{"formula": "bare Cu(111)", "case": "reaction Hf(NMe2)4 → C8H23HfN4* + H* (by C-H scission; Hf(NMe2)4 = tetrakis(dimethylamido)hafnium) at a full inhibitor layer of butyl(dimethylamino)dimethylsilane (bound by SiMe2(nBu)(NMe2) → SiC8H20N* + ½ H2; 1.3 per nm²), 1.48 nm² cell, gas at 10 Pa", "xc": "transition-state theory on r2SCAN+rVV10", "remark": "not checked against measurements; assumes that the H is carried off; with estimated vibrations", "log10 of net reaction events per site per second at 150 °C, disregarding competing reactions": -11.7, "log10 of net reaction events per site per second at 250 °C, disregarding competing reactions": -10.5, "log10 of net reaction events per site per second at 350 °C, disregarding competing reactions": -9.7}
{"formula": "ZnInGaO4 (IGZO)", "sg": "R3m", "case": "beryllium on the indium site", "xc": "DD-RSH-CAM", "remark": "a further charge may be stable; this method missed its lab check", "minimum stable charge state [e]": -1}
{"formula": "substitutional C atom in the top layer of Ir(111)", "case": "C relaxes off the site", "xc": "rev-vdW-DF2", "remark": "this method missed its lab check on pure metals; metastable, as the impurity lies lower away from the site", "formation energy of substitutional C at the Ir site with respect to CH4(g) − 2 H2(g) and Ir(s) [eV]": 3.77, "seg. energy (ref. like site at depth 4.4 Å, negative favors this site) [eV]": -0.80}
{"formula": "isolated slab with 8 metal-atom layers built from bulk ferroelectric Pca21 HfO2 in the (011) orientation", "case": "polar axis c, with 1 H2O taken up on each face and 1 × (H⁺ taken off on the positive face and H⁺ added on the negative face) per 37 Å² cell", "xc": "one-shot HSE06 on r2SCAN+rVV10 orbitals and geometries", "remark": "not checked against measurements; rough, as the bare film leaves this phase", "E_ads(H2O) per cell vs. the bare slab (negative = favourable) [eV]": -2.358}
{"formula": "isolated Te⁰–Hg⁰ atom pair", "case": "lowest electronic state found, classical scattering by the repulsive part of the potential, by centre-of-mass energy", "xc": "scalar-relativistic PBE0", "remark": "not checked against measurements", "σm at 100 eV [Å²]": 5.85, "σm at 300 eV [Å²]": 3.91, "σm at 1000 eV [Å²]": 2.29, "σm at 3000 eV [Å²]": 1.28}
{"formula": "GaN (space group P63mc) doped with 2.7×10²¹ cm⁻³ Si (6.25% of the N sublattice)", "case": "periodic array of neutral dopants, at the undoped r2SCAN lattice, no spin-orbit coupling", "xc": "LAK on r2SCAN geometries", "remark": "not checked against measurements; the valence band edge is ill-defined", "theoretical mean energy of the second-lowest minority-spin impurity band in the gap (above the valence band edge) [eV]": 0.94, "theoretical bottom of the second-lowest minority-spin impurity band in the gap (above the valence band edge) [eV]": 0.68, "theoretical top of the second-lowest minority-spin impurity band in the gap (above the valence band edge) [eV]": 2.11, "filling of the second-lowest minority-spin impurity band in the gap [%]": 83, "share on Si of the second-lowest minority-spin impurity band in the gap [%]": 24, "contribution of the neighbors of Si to the second-lowest minority-spin impurity band in the gap [%]": 30}
{"formula": "fluorinated α-Al2O3(0001), with 10.2 F per nm²", "case": "reaction Al* + F* + HNMe2(g) → Al(NMe2)* + HF(g) at a top Al atom (originally bonded to 3 F and 3 O), in a rebuilt form of the surface, 1.37 nm² cell", "xc": "HSE06-D3(BJ)//r2SCAN+rVV10", "remark": "not checked against measurements; the starting site has a lower form; the surface has many rebuilt forms, and lower ones may exist", "reaction energy of ligand uptake [eV]": -0.08}
{"formula": "aqueous-phase scission of the germanium–oxygen bond in Ge(OH)2F-OGe(OH)3 (a molecular model for GeO2) by HF", "case": "3 further explicit waters, etchant at 1 mol/L, associative path", "xc": "r2SCAN-D4/SMD//B3LYP-D4", "remark": "this method missed its lab check", "Gibbs free energy of the fourth intermediate (adduct) relative to the separated reactants at 25 °C [kJ/mol]": 2.0, "Gibbs free energy of the fifth intermediate (adduct) relative to the separated reactants at 25 °C [kJ/mol]": 6.5, "ΔG(isolated reactants → TS6) at 25 °C with the Ge-O bond breaking in TS6 [kJ/mol]": 9.3, "free energy of the product complex with respect to the isolated reactants at 25 °C [kJ/mol]": -8.1}
{"formula": "clean ruthenium (0001) versus OH-terminated amorphous HfO2 (6.7 OH/nm²)", "case": "initial uptake of tricarbonyl(trimethylenemethane)ruthenium after the inhibitor butylphosphonic acid (100 Pa; a layer with a one-molecule gap in each cell wherever it stays), precursor at 10 Pa", "xc": "transition-state theory on r2SCAN+rVV10 (no better than guessing on published processes)", "remark": "this method missed its lab check on sticking probabilities; first steps on ideal surfaces, not a film's selectivity; one patch of a glass that a learned potential made; the limits are for a further step that takes 1 s or no time; this approach missed its lab check on selectivity; uptake on HfO2 may be too high; uptake on Ru(0001) is rough", "lower bound on the uptake rate on Ru(0001) relative to that on HfO2 at 150 °C, as log10": -12.0, "lower bound on the uptake rate on Ru(0001) relative to that on HfO2 at 250 °C, as log10": -9.6, "upper bound of log_10(r_Ru(0001)/r_HfO2), r = uptake rate, at 150 °C": -9.2, "upper bound of log_10(r_Ru(0001)/r_HfO2), r = uptake rate, at 250 °C": -4.9}
{"formula": "BN (boron nitride)", "sg": "F-43m", "case": "molybdenum interstitial defect, in the growth that favours it most, with chemical potentials relative to the elements of 0 eV for Mo", "xc": "r2SCAN with HSE06 band edges", "remark": "a lower state may be missing; not converged with the cell's size; not checked against measurements", "formation energy in the +1 charge state with the Fermi level at the valence band maximum [eV]": 15.64, "formation energy in the 0 charge state with the Fermi level at the valence band maximum [eV]": 18.06, "formation energy in the -1 charge state with the Fermi level at the valence band maximum [eV]": 23.83, "formation energy in the -2 charge state with the Fermi level at the valence band maximum [eV]": 29.25, "formation energy for EF in the middle of the band gap [eV]": 18.06}
{"formula": "amorphous SiO2 with an areal fluorine density of 4.1 atoms/nm²", "case": "etch step (*O)2SiF2 + FNO(g) → (*O)SiF3 + *ONO (FNO breaking the Si-O back bond), at the Si that starts bonded to F at 1.56, F at 1.58, O at 1.60 and O at 1.61 Å, whose 1.61 Å bond breaks, 1.45 nm² cell", "xc": "r2SCAN+rVV10", "remark": "not checked against measurements; one patch of a glass that a learned potential made; one site of one small amorphous model; the surface is metastable, as it has a lower form", "adsorption energy of the pre-reaction complex (negative if exothermic) [eV]": -0.36, "reaction energy from separated reactants to product [eV]": -0.17, "product energy relative to the separated reactants at the best site found [eV]": -0.23}
{"formula": "bare Cu2O(111)", "case": "ordered monolayer of the carboxylic acid C13H23F3O2 (R-COOH → RCOO* + H*, R = 12,12,12-trifluorododecyl, H* on a surface anion), 2.15 molecules per nm², 2 per cell", "xc": "rev-vdW-DF2", "remark": "not checked against measurements; a non-stoichiometric surface may be more stable; protons moved, so the layer isn't quite the equation's product; includes a rearrangement of the surface", "reaction energy per molecule relative to the uncoated surface and gas-phase molecules (negative = favorable) [eV]": -2.24, "grafting energy per unit area from the vapour onto the ungrafted surface (negative = favourable) [eV/nm²]": -4.8}
{"formula": "polar orthorhombic (Pca21) ZrO2 with Sr on 3.12% of the cation sites and compensating vacancies on 1.56% of the O sites", "case": "(001) film at +2% biaxial strain, one quasi-random Zr31SrO63 cell, uniform polarization reversal with oxygen crossing the cation planes, through Pbcm", "xc": "r2SCAN+rVV10", "mean anion shift relative to the cation sublattice [angstrom]": 0.732, "effective charge of an anion over its travel [e]": -2.07}
{"formula": "gas-phase formation of PtHF5 and SiH3SiH2F from PtF6 and Si2H6 via ligand exchange", "xc": "ωB97M-V//ωB97X-D3(BJ)", "remark": "not checked against measurements; a species has a lower, rearranged form; strong spin-orbit coupling is left out", "enthalpy of reaction at 298 K [kJ/mol]": -227.5, "Gibbs free energy of reaction at 100 °C and 1 bar [kJ/mol]": -248.5, "Gibbs free energy of reaction at 200 °C and 1 bar [kJ/mol]": -253.7, "Gibbs free energy of reaction at 300 °C and 1 bar [kJ/mol]": -258.9, "Gibbs free energy of reaction at 400 °C and 1 bar [kJ/mol]": -264.1}
{"formula": "TiB (titanium monoboride)", "sg": "Pnma", "xc": "r²SCAN", "remark": "not checked against measurements", "product of bulk resistivity and electron mean free path for current along a, with constant mean free path [×10⁻¹⁶ Ω m²]": 18.2, "ρ₀λ product along b (constant mean free path approximation) [×10⁻¹⁶ Ω m²]": 6.00, "c-axis ρ₀λ figure of merit in the constant-mean-free-path approximation [×10⁻¹⁶ Ω m²]": 15.6, "directionally averaged resistivity–mean free path product, constant-λ approximation [×10⁻¹⁶ Ω m²]": 10.5}
{"formula": "CaAg intermetallic", "sg": "Cmcm", "case": "r2SCAN structure, axes a < c < b", "xc": "r²SCAN", "Sharvin conductance per unit area through the (111) plane [×10¹⁵ S/m²]": 0.577}
{"formula": "NbSi2 (niobium disilicide)", "sg": "P6222", "case": "randomly distributed substitutional Si on Nb sites, 3.2 per 100 lattice sites, or 10% of the Nb sites", "xc": "r2SCAN on PBEsol geometries", "remark": "many defects may have changed form on relaxing", "Fermi-level DOS per atom [states/(eV atom)]": 0.31}
{"formula": "the reaction Ru(CH3)(CO)* → Ru(CH3)* + CO* on Ru(0001)", "xc": "harmonic transition-state theory on r2SCAN+rVV10//rev-vdW-DF2", "remark": "the same calculation in rev-vdW-DF2 missed its lab check on barriers", "lg(k_fwd/s⁻¹) at 200 °C": 10.0, "lg(k_fwd/s⁻¹) at 300 °C": 10.6, "lg(k_fwd/s⁻¹) at 400 °C": 11.0, "base-10 logarithm of the per-site reverse rate constant in s⁻¹ at 300 °C and unit coverages": 8.8}
{"formula": "polar o-ZrO2 with 6.25% of the cations replaced by Ti", "case": "(001) film at -2% biaxial strain, one quasi-random Zr30Ti2O64 cell, single domain, axis 1 the long one and 3 along the polarization as counted from fluorite", "xc": "PBEsol", "remark": "not checked against measurements", "piezoelectric strain coefficient d33,f of a clamped thin film, normal to the film plane [pm/V]": -2.35}
{"formula": "fluorinated bixbyite In2O3(111), with 3.4 F per nm²", "case": "reaction In* + 3 F* + Zn(C2H5)2(g) → In vacancy + InF2(C2H5)(g) + ZnF(C2H5)(g) at a top In atom (originally bonded to 3 O and 3 F), 1.78 nm² cell", "xc": "r2SCAN+rVV10", "remark": "this method missed its lab check on which materials etch", "overall reaction energy per atom removed [eV]": 5.79}
{"formula": "tetragonal (P42/nmc) HfO2 with Al on 6.25% of the cation sites and P on 6.25% of the cation sites", "case": "stress-free, one quasi-random Hf28Al2P2O64 cell", "xc": "r2SCAN+rVV10", "remark": "the tetragonal cell is distorted, and is tetragonal only on average", "average Bader charge per Al atom [e]": 2.59, "average Bader charge per Hf atom [e]": 2.74, "average Bader charge per P atom [e]": 3.87, "average Bader charge per O atom [e]": -1.40}
{"formula": "non-crystalline Si3N4 with 4.3 surface NH2 and 4.3 surface NH per square nanometer", "case": "reaction N-H* + Mo(NtBu)2(NMe2)2 → N-Mo(NtBu)2(NMe2)* + HNMe2 (Mo(NtBu)2(NMe2)2 = bis(tert-butylimido)bis(dimethylamido)molybdenum) at a full inhibitor layer of butanal (bound by butanal → C4H8O*; 0.9 per nm²), 1.16 nm² cell, gas at 10 Pa", "xc": "transition-state theory on r2SCAN+rVV10", "remark": "not checked against measurements; crowded by its periodic images; its edge-sharing tetrahedra may be unusually reactive; one patch of a glass that a learned potential made; the slab has a lower form; with estimated vibrations", "log10 of net reaction events per site per second at 150 °C, disregarding competing reactions": 0.1, "log10 of net reaction events per site per second at 250 °C, disregarding competing reactions": -0.8, "log10 of net reaction events per site per second at 350 °C, disregarding competing reactions": -1.3}
{"formula": "diamond cubic Si", "sg": "Fd-3m", "case": "interstitial Ca, charge +1, spin 1/2, about C3v symmetry, nucleus: Ca with 10 Si at 2.55 to 2.83 Å, part of the defect and with the most spin", "xc": "HSE06", "remark": "probably depends on the cell's size; the isotropic part lacks core polarization", "isotropic ⁴³Ca hyperfine coupling a [MHz]": -0.22, "axial ⁴³Ca hyperfine coupling b (A∥ = a + 2b) [MHz]": -0.38}
{"formula": "amorphous In-Ga-Zn-O (In:Ga:Zn = 2:2:1)", "case": "O atom (bonded to 2 In and 1 Zn; 3.34 Å from the defect) at interstitial H (charge -1; as H on metal; nearest metals In at 1.7 Å, In at 3.1 Å, In at 3.2 Å, Ga at 3.4 Å and Ga at 3.5 Å)", "xc": "HSE06 on r2SCAN geometries", "remark": "such values missed their lab check; a learned potential made the glass; usually not the lowest form at this charge; includes a lasting rearrangement of the glass", "¹⁷O NMR quadrupolar coupling parameter C_Q [MHz]": 5.18}
{"formula": "second transition state in the aqueous oxidation of the Si-Ge bond of SiH(GeH3)(OH)-GeH3 (a cluster model of SiGe) by peracetic acid", "case": "3 further explicit waters, etchant at 1 mol/L, multistep oxidation; at this point: 2 H transfers", "xc": "ωB97M-V/SMD//B3LYP-D4", "WBI(Si–Ge_leaving)": 0.93, "IAO-derived charge of the silicon center [e]": 0.81, "intrinsic atomic orbital (IAO) charge of the departing germanium [e]": 0.16}
{"formula": "the gas-phase reaction Ti(SiH3)Cl3 → Ti(SiH3)Cl2 + Cl", "xc": "a collision-limit estimate on r2SCAN-D4//PBE0-D3(BJ)", "remark": "not checked against measurements", "log10 of an upper bound on the high-pressure rate constant in s⁻¹ at 200 °C": -30.8, "log10 of an upper bound on the high-pressure rate constant in s⁻¹ at 300 °C": -22.3, "log10 of an upper bound on the high-pressure rate constant in s⁻¹ at 400 °C": -16.4}
{"formula": "0°-aligned WSe2/WSe2 bilayer with both layers on AbA sites", "case": "at -1% biaxial strain, sites lettered from the bottom, anions in capitals", "xc": "LDA", "remark": "not checked against measurements", "energy relative to AbA BcB stacking [meV per unit cell]": 65.78, "interlayer separation measured between the facing planes of atoms [angstrom]": 3.817}
{"formula": "(22-43)[1-100] symmetric tilt grain boundary in hcp Ti", "xc": "r²SCAN", "remark": "not checked against measurements; r2SCAN puts another bulk phase lower; the boundary is a wide layer", "W_sep referenced to bulk-cut surfaces after relaxation [J/m^2]": 3.61}
{"formula": "Ge dangling-bond defect of the Ge_2O≡Ge type near the interface of Al2O3 on Ge(001)", "case": "0.3 Å into the Ge from interface 2, the lower (001) face of Ge against Al2O3, total charge 0, reaction: Ge• + H2 → Ge-H + H", "xc": "r²SCAN", "remark": "one path at one site in one model; the released atom ends up bonded, not free; an end point may not be fully relaxed; more than one step, with one saddle converged; not checked against measurements", "backward barrier [eV]": 0.64}
{"formula": "Mo(110) (clean surface)", "case": "reaction Ru(EtCp)2 → C14H17Ru* + H* (by C-H scission; Ru(EtCp)2 = bis(ethylcyclopentadienyl)ruthenium) at a full inhibitor layer of butylphosphonic acid (bound by BuPO3H2 → PC4H10O3* + ½ H2; 5.9 per nm²), less one molecule per cell,, 1.54 nm² cell", "xc": "optB88-vdW//r2SCAN+rVV10", "remark": "not checked against measurements; a structure isn't fully relaxed; from a constrained structure, not a true saddle; the reference layer relaxed to a lower form", "saddle-point energy relative to the isolated reactants [eV]": 3.70, "energy barrier with respect to the adsorbed state [eV]": 4.56, "change in transition-state energy due to the inhibitor (inhibited − uninhibited, most favorable site on each) [eV]": 6.19}
{"formula": "CsCl-type YTl", "sg": "Pm-3m", "xc": "RPBE + Boltzmann transport with electron-phonon scattering", "remark": "the same calculation in r2SCAN missed its lab check", "ρph(295 K) [μΩ cm]": 34.2, "EMFP at 295 K (ρλ product / phonon-limited resistivity) [nm]": 5.21}
{"formula": "reaction Rh(hfac)(CO)2(g) + 2 NH3(g) → Rh(s) + CF3CHO(g) + 2 HCN(g) + 3 CO(g) + 1/2 H2(g) + 3 HF(g)", "case": "hfac: hexafluoroacetylacetonate", "xc": "ωB97M(2) with measured sublimation enthalpies", "remark": "the same calculation in ωB97M-V missed its lab check", "reaction enthalpy at 298 K [eV]": 3.46}